Calculated properties

Mg₂TaAlB₈ (P6/mmm, No. 191) | Eliashberg theory (on r2SCAN's linear response, with PBEsol's spin-orbit correction) | λ⟨ω²⟩ (r2SCAN, with any SOC correction) 1383 meV² | ωln 39.6 meV
YHg₃ (P6₃/mmc, No. 194) | Eliashberg theory (on r2SCAN's linear response, with PBEsol's spin-orbit correction) | λ⟨ω²⟩ (r2SCAN, with any SOC correction) 50 meV² | ωln 6.15 meV
La₃Ti₂N₆ (I4/mmm, No. 139) | DFT (r2SCAN) | λ⟨ω²⟩ (r2SCAN, with any SOC correction) 387 meV² | α²F-weighted log-average phonon energy from r2SCAN, including any correction for SOC 25.9 meV
Sc₂AsS (R-3m, No. 166) | DFT (r2SCAN) | λ⟨ω²⟩ (r2SCAN, with any SOC correction) 208 meV² | ωln 23.5 meV
HfMoN (P4/nmm) | Eliashberg theory (on r2SCAN's linear response, with PBEsol's spin-orbit correction) | λ⟨ω²⟩ (r2SCAN, with any SOC correction) 459 meV² | ωln 26.0 meV
K3In4Bi4 (Immm) | Eliashberg theory (on r2SCAN's linear response, with PBEsol's spin-orbit correction) | λ⟨ω²⟩ (r2SCAN, with any SOC correction) 32 meV² | α²F-weighted log-average phonon energy from r2SCAN, including any correction for SOC 3.8 meV
Li₅Ca₃Ag₂ (P4/mbm, No. 127) | DFT (r2SCAN) | λ⟨ω²⟩ (r2SCAN, with any SOC correction) 117 meV² | ωln 11.5 meV
CdSn₂As₂ (R-3m, No. 166) | Eliashberg theory (on r2SCAN's linear response, with PBEsol's spin-orbit correction) | λ⟨ω²⟩ (r2SCAN, with any SOC correction) 82 meV² | α²F-weighted log-average phonon energy from r2SCAN, including any correction for SOC 10.6 meV
Zr₂Nb₂C₃ (C2/m, No. 12) | DFT (r2SCAN) | λ⟨ω²⟩ (r2SCAN, with any SOC correction) 633 meV² | α²F-weighted log-average phonon energy from r2SCAN, including any correction for SOC 33.3 meV | clean-limit depairing current density 0.00 MA/cm²
NaCl-type thorium monoarsenide | Eliashberg theory (on r2SCAN's linear response, with PBEsol's spin-orbit correction) | λ⟨ω²⟩ (r2SCAN, with any SOC correction) 84 meV² | α²F-weighted log-average phonon energy from r2SCAN, including any correction for SOC 12.2 meV
In₃SbTe₂ (indium antimony telluride) (Immm, No. 71) | Eliashberg theory (on r2SCAN's linear response, with PBEsol's spin-orbit correction) | λ⟨ω²⟩ (r2SCAN, with any SOC correction) 51 meV² | α²F-weighted log-average phonon energy from r2SCAN, including any correction for SOC 9.6 meV
Sc₄ZrN₅ (Immm, No. 71) | DFT (r2SCAN) | λ⟨ω²⟩ (r2SCAN, with any SOC correction) 749 meV² | α²F-weighted log-average phonon energy from r2SCAN, including any correction for SOC 45.8 meV
TiW₃ (Fm-3m, No. 225) | Eliashberg theory (on r2SCAN's linear response, with PBEsol's spin-orbit correction) | λ⟨ω²⟩ (r2SCAN, with any SOC correction) 180 meV² | α²F-weighted log-average phonon energy from r2SCAN, including any correction for SOC 18.3 meV
Sc₈N₅ (R-3m, No. 166) | DFT (r2SCAN) | λ⟨ω²⟩ (r2SCAN, with any SOC correction) 502 meV² | α²F-weighted log-average phonon energy from r2SCAN, including any correction for SOC 33.4 meV
La2Pd6Zn (P-3m1) | DFT (r2SCAN) | λ⟨ω²⟩ (r2SCAN, with any SOC correction) 28 meV² | α²F-weighted log-average phonon energy from r2SCAN, including any correction for SOC 11.0 meV
YAlC (Cmcm, No. 63) | DFT (r2SCAN) | λ⟨ω²⟩ (r2SCAN, with any SOC correction) 347 meV² | α²F-weighted log-average phonon energy from r2SCAN, including any correction for SOC 32.1 meV
CaAg₁₀Zn₂ (Fmmm, No. 69) | DFT (r2SCAN) | λ⟨ω²⟩ (r2SCAN, with any SOC correction) 43 meV² | α²F-weighted log-average phonon energy from r2SCAN, including any correction for SOC 9.8 meV | thermodynamic critical field μ₀H_c(T = 0 K) 0 mT
TiZnAl₂ (P4/mmm, No. 123) | DFT (r2SCAN) | λ⟨ω²⟩ (r2SCAN, with any SOC correction) 156 meV² | ωln 29.2 meV
KCo₂P₂ (I4/mmm, No. 139) | DFT (r2SCAN) | λ⟨ω²⟩ (r2SCAN, with any SOC correction) 169 meV² | ωln 24.2 meV
delta-NiIn (Pm-3m) | DFT (r2SCAN) | λ⟨ω²⟩ (r2SCAN, with any SOC correction) 61 meV² | α²F-weighted log-average phonon energy from r2SCAN, including any correction for SOC 11.0 meV
ScZr₂Bi (Cmcm, No. 63) | Eliashberg theory (on r2SCAN's linear response, with PBEsol's spin-orbit correction) | λ⟨ω²⟩ (r2SCAN, with any SOC correction) 136 meV² | α²F-weighted log-average phonon energy from r2SCAN, including any correction for SOC 14.3 meV
EuGe2-type strontium digermanide | DFT (r2SCAN) | λ⟨ω²⟩ (r2SCAN, with any SOC correction) 45 meV² | α²F-weighted log-average phonon energy from r2SCAN, including any correction for SOC 12.8 meV | thermodynamic critical field μ₀H_c(T = 0 K) 0 mT
BaRu₂Ge₂ (Fddd, No. 70) | DFT (r2SCAN) | λ⟨ω²⟩ (r2SCAN, with any SOC correction) 70 meV² | α²F-weighted log-average phonon energy from r2SCAN, including any correction for SOC 13.6 meV | thermodynamic critical field μ₀H_c(T = 0 K) 0 mT
Hf₂GaSb₃ (P-4m2, No. 115) | Eliashberg theory (on r2SCAN's linear response, with PBEsol's spin-orbit correction) | λ⟨ω²⟩ (r2SCAN, with any SOC correction) 105 meV² | α²F-weighted log-average phonon energy from r2SCAN, including any correction for SOC 13.3 meV
Ti₃InO (Cmcm, No. 63) | DFT (r2SCAN) | λ⟨ω²⟩ (r2SCAN, with any SOC correction) 270 meV² | ωln 22.1 meV
Ti₂GaN (P6₃/mmc, No. 194) | DFT (r2SCAN) | λ⟨ω²⟩ (r2SCAN, with any SOC correction) 414 meV² | α²F-weighted log-average phonon energy from r2SCAN, including any correction for SOC 28.2 meV
Y₄P₃ (R-3m, No. 166) | DFT (r2SCAN) | λ⟨ω²⟩ (r2SCAN, with any SOC correction) 71 meV² | α²F-weighted log-average phonon energy from r2SCAN, including any correction for SOC 17.3 meV
Y2Mg3Zn3 (R3m) | DFT (r2SCAN) | λ⟨ω²⟩ (r2SCAN, with any SOC correction) 90 meV² | α²F-weighted log-average phonon energy from r2SCAN, including any correction for SOC 13.7 meV
Sn₄As₃ (R-3m, No. 166) | Eliashberg theory (on r2SCAN's linear response, with PBEsol's spin-orbit correction) | λ⟨ω²⟩ (r2SCAN, with any SOC correction) 93 meV² | α²F-weighted log-average phonon energy from r2SCAN, including any correction for SOC 11.4 meV
SrRhBe (P4/nmm) | DFT (r2SCAN) | λ⟨ω²⟩ (r2SCAN, with any SOC correction) 136 meV² | α²F-weighted log-average phonon energy from r2SCAN, including any correction for SOC 15.1 meV
La₄Zn₂O (I4/mmm, No. 139) | DFT (r2SCAN) | λ⟨ω²⟩ (r2SCAN, with any SOC correction) 50 meV² | α²F-weighted log-average phonon energy from r2SCAN, including any correction for SOC 10.8 meV
Zr2Zn2In (Cmmm) | DFT (r2SCAN) | λ⟨ω²⟩ (r2SCAN, with any SOC correction) 99 meV² | α²F-weighted log-average phonon energy from r2SCAN, including any correction for SOC 14.2 meV